Computed values

Compound; System; Method; Remark; Work function Φ [eV]
CrCoSeTe; atomically thin sheet; DFT (LDA); doubtful; 4.19
MoReS4; sheet, +4% biaxial strain in its plane; PBE+SOC; -; 4.50
TiReS4; atomically thin sheet; PBE+SOC; -; 5.77
BiNbSe4; atomically thin sheet; DFT-PBEsol; -; 5.54
SnCdSeTe; atomically thin sheet; WC; doubtful; 4.47
HfZrTe2Se2; atomically thin sheet, -0.8% equibiaxial in-plane strain; PW91; doubtful; 4.93
ReSSe; atomically thin sheet; PBEsol+SOC; doubtful; 4.28
Pd2SeTe; sheet, on the lattice of Ni2SeTe; AM05; doubtful; 4.96
VZrSe4; atomically thin sheet; DFT-HSE06; doubtful: this k-mesh is coarse for a metal; 6.04
Pt3Te2; atomically thin sheet, +1% equibiaxial in-plane strain; DFT-PBE; -; 4.02
VPtS2Se2; atomically thin sheet; DFT (LDA); -; 5.67
NbWS3Se; atomically thin sheet; DFT-PBE; doubtful; 5.86
MoTe2; sheet; DFT-PBEsol; -; 4.53
GeZrBi2Br2; atomically thin sheet; DFT-PBE; -; 4.30
TaSnSSe3; atomically thin sheet; revPBE; -; 5.18
VNi3Te8; sheet, +2.25% biaxial strain in its plane; DFT-PBEsol; -; 4.59
TaS2; sheet, +2% biaxial strain in its plane; DFT-r2SCAN; -; 6.11
WReS4; atomically thin sheet; DFT (LDA); -; 4.57
WSe2; atomically thin sheet; DFT-PBEsol; -; 4.96
CoTiO2Br2; atomically thin sheet, uniaxially strained in-plane by -2%, normal to a shortest lattice vector; DFT-PBEsol; doubtful; 5.70
Nb2SSe3; sheet; DFT (LDA); -; 5.97
HfSnSe2Te2; atomically thin sheet; DFT-r2SCAN; -; 5.61
WZrS4; sheet; DFT-PBEsol; -; 6.09
BGeTe; atomically thin sheet; DFT-PBE; -; 3.59